Simulation summary

the reaction MoH2Cp2* → MoH2(Cp)* + (Cp)* on Mo(110) precovered with 11.4 O per nm², 1.75 nm² cell
functional: rev-vdW-DF2
remark: the layer has a lower arrangement that the search missed; the barrier may be far too high, as the path may not begin at the reactant's lowest pose
TS Mo···C distance (bond cleavage): 3.12 Å
ν‡ (magnitude of the imaginary frequency, fixed slab): 129 cm^-1
net Bader charge on the adsorbate in the activated complex: -0.33 e
zero-point energy correction to the forward activation energy: -0.01 eV